First-principles data

gaseous Si(NiPr2), name: (diisopropylamido)silicon by B2GP-PLYP-D3(BJ)//ωB97X-D3(BJ) (remark: not checked against measurements) → IP_vert 6.13 eV, adiabatic ionization energy (AIE) 5.82 eV
gaseous YH(OMe)2, name: hydridodimethoxoyttrium by B2GP-PLYP-D3(BJ)//ωB97X-D3(BJ) (remark: not checked against measurements) → IP_vert 8.76 eV, IP_ad (cation rearranges during geometry optimization) 7.26 eV, vertical EA 0.25 eV, electron affinity (adiabatic) 0.52 eV, anion vertical detachment energy 0.68 eV
gaseous Al(allyl)2, name: bis(allyl)aluminium by B2GP-PLYP-D3(BJ)//ωB97X-D3(BJ) (remark: not checked against measurements) → IP_vert 6.62 eV, adiabatic ionization energy (AIE) 5.81 eV, vertical EA 0.88 eV, electron affinity (adiabatic) 1.25 eV, anion vertical detachment energy 1.52 eV
gaseous MgS, name: magnesium monosulfide by PBE0-D3(BJ)//ωB97X-D3(BJ) (remark: not checked against measurements) → IP_vert 7.72 eV, adiabatic ionization energy (AIE) 7.62 eV, vertical EA 2.11 eV, electron affinity (adiabatic) 2.18 eV, anion vertical detachment energy 2.19 eV
gaseous BeCl2, name: beryllium dichloride by B2GP-PLYP-D3(BJ)//ωB97X-D3(BJ) (remark: not checked against measurements) → IP_vert 12.13 eV, adiabatic ionization energy (AIE) 12.13 eV, electron affinity (adiabatic) 0.25 eV, anion vertical detachment energy 1.29 eV
gaseous WF5(NEt2), name: (diethylamido)pentafluorotungsten by PBE0-D3(BJ)//ωB97X-D3(BJ) (remark: not checked against measurements) → IP_vert 9.79 eV, vertical EA 2.08 eV, electron affinity (adiabatic) 2.44 eV, anion vertical detachment energy 2.86 eV
gaseous Al(OH)2, name: dihydroxoaluminium by PBE0-D3(BJ)//ωB97X-D3(BJ) (remark: not checked against measurements) → IP_vert 8.30 eV, vertical EA 1.06 eV, electron affinity (adiabatic) 1.32 eV, anion vertical detachment energy 1.68 eV
gaseous GaF2Cl, name: chlorodifluorogallium by r²SCAN-D4//ωB97X-D3(BJ) (remark: this method's mean absolute error is over its lab check's limit) → IP_vert 12.55 eV
gaseous PhCHO, name: benzaldehyde by CCSD(T)//ωB97X-D3(BJ) → IP_vert 9.74 eV, adiabatic ionization energy (AIE) 9.50 eV, electron affinity (adiabatic) 0.31 eV
gaseous MeOCH2CH2OMe, name: 1,2-dimethoxyethane by B2GP-PLYP-D3(BJ)//ωB97X-D3(BJ) → IP_vert 9.65 eV, adiabatic ionization energy (AIE) 8.84 eV
gaseous MoO2(OH)2, name: dihydroxodioxomolybdenum by r²SCAN-D4//ωB97X-D3(BJ) (remark: not checked against measurements) → IP_vert 11.14 eV, adiabatic ionization energy (AIE) 10.66 eV, vertical EA 0.26 eV, electron affinity (adiabatic) 1.29 eV, anion vertical detachment energy 2.23 eV
gaseous Ru(C2H4), name: (ethylene)ruthenium by PBE0-D3(BJ)//ωB97X-D3(BJ) (remark: not checked against measurements) → IP_vert 6.90 eV, adiabatic ionization energy (AIE) 6.79 eV, vertical EA 0.42 eV, electron affinity (adiabatic) 0.44 eV, anion vertical detachment energy 0.42 eV